Computed values

| formula | space group | case | functional | ²⁷Al nuclear quadrupole coupling constant (NQCC) [MHz] | spin-up minus spin-down electron count in the atom's Voronoi cell [electrons] |
|---|---|---|---|---|---|
| wurtzite AlN | P63mc | interstitial N, charge 0, spin 1/2, about Cs symmetry, nucleus: Al with 4 N at 1.84 to 1.88 Å, 2.56 Å from the atom with the most spin, mean of 2 alike | r2SCAN on HSE06 geometries | 8.04 | 0.022 |
| alpha-aluminum(III) oxide | R3̄c, rhombohedral | Hᵢ–C_O center, charge 0, spin 1/2, about C1 symmetry, nucleus: Al with 5 O at 1.84 to 2.03 Å, 1 C at 1.97 Å and 1 H at 2.11 Å, 1.97 Å from the atom with the most spin | PBEsol on HSE06 geometries | -8.72 | 0.032 |